DFT results

LaRh4Sn6 (space group I-42m), Pb substituting for Sn (site 1 of 2), 1 in 18 / DFT-r2SCAN / a-axis lattice constant 7.035 Å / lattice parameter c 9.641 Å / average distance from the dopant site to its 4 nearest neighbors 2.744 Å / ΔV_atom/V_atom 0.520 %
tetragonal Ti2TaSn (space group P42/mmc), neutral Ti_Ta, 32 atoms/cell / OFR2 / N(E) within ~0.4 eV of EF 1.383 states/eV per atom
cubic AuInSb (space group F-43m), (110) slab, thickness t = 9.4 Å / WC / E_surf 0.58 J/m²
tetragonal LaY2Sc2 (space group P4/mbm) / DFT-r2SCAN / V/N 31.5 Å³/atom
rhombohedral AgCu8Se6 (space group R-3) / rMS-RPBEl / N(E) within ~0.4 eV of EF 0.535 states/eV per atom
trigonal NbWAlC (space group P-3m1), Ge_Al, 1 of 8 replaced / HISS+SOC / N(E) within ~0.4 eV of EF 0.346 states/eV per atom
IrCo7Ni2 (space group C2/m), (100) surface, 12.5 Å film / HISS (remark: doubtful: it includes the strain energy of another functional's geometry) / E_surf 2.24 J/m²
orthorhombic BaMg2S3 (space group Immm), (010) slab, thickness t = 5.2 Å / DFT-HSE06 / ionisation energy 6.02 eV
monoclinic Hf3S3Se2Te (space group Cm) / r2SCAN+D3(BJ) / V/N 24.9 Å³/atom
cubic FeMoO4 (space group F-43m), N_O, 1 of 16 replaced / HISS / M_tot per cell 17 μ_B / largest on-site spin moment 3.966 μ_B
CSiO4 (space group P21), Ga substituting for C, 1 in 4 / SCAN / M_tot per cell 1 μ_B / largest on-site spin moment 0.536 μ_B
tetragonal ordered Cd0.5Zn0.5S (space group I-4m2) / DFT-HSE06 / computed widest DOS gap near the Fermi level EF 2.515 eV / computed highest occupied to lowest unoccupied eigenvalue gap 2.515 eV
tetragonal Ta4CoAl (space group P4/mcc), (110) slab, thickness t = 8.8 Å / HISS (remark: doubtful: it includes the strain energy of another functional's geometry) / E_surf 3.23 J/m²
trigonal Y3IrAg2 (space group P-3m1), (10-10) slab, thickness t = 8.6 Å / vdW-DF3-opt2 / N(E) within ~0.2 eV of EF 0.742 states/eV per atom
tetragonal Sc6Ru4CuAu (space group I4/mmm) / DFT-r2SCAN / ΔEf -0.66 eV/atom
rhombohedral Na2PbMnBr6 (space group R3), neutral V_Br (site 1 of 2), 30 atoms/cell / DFT-r2SCAN / average displacement of first-nearest-neighbor atoms away from the defect site 0.072 Å / largest displacement of a host atom 0.426 Å
trigonal KScSe2 (space group P-3m1) / MS1 / ΔEf -1.73 eV/atom
cubic CuInSn (space group F-43m), (110) slab, thickness t = 13.4 Å / GAM / E_vac − EF 4.07 eV
trigonal Ti2AgCu3 (space group P3m1), (11-20) slab, thickness t = 4.0 Å / DFT-r2SCAN / average nearest-neighbor distance ⟨dNN⟩ 2.538 Å / vertical distance between the film's topmost and bottommost nuclei 2.902 Å / closest atom–atom distance 2.312 Å
trigonal B6P2AsSb3 (space group P3m1), neutral V_Sb (site 1 of 3), 48-atom supercell, referenced to the pure elements / optB86b-vdW (remark: doubtful: it includes the strain energy of another functional's geometry) / E_f 4.55 eV
hexagonal Ti4GaAlN2 (space group P-6m2) / BEEF-vdW (remark: doubtful: it includes the strain energy of another functional's geometry) / ΔEf -1.14 eV/atom
monoclinic Zr3O2Se3Te (space group Cm) / MACE-MPA-0 (machine-learned potential) (remark: doubtful: it includes the strain energy of another functional's geometry) / ΔEf -1.83 eV/atom
monoclinic CuAl2Se3I (space group Cm), (010) slab, thickness t = 5.8 Å / DFT-r2SCAN / ionisation energy 5.04 eV
Ag4Al (space group I4/m) / BLYP / N(E) within ~0.2 eV of EF 0.279 states/eV per atom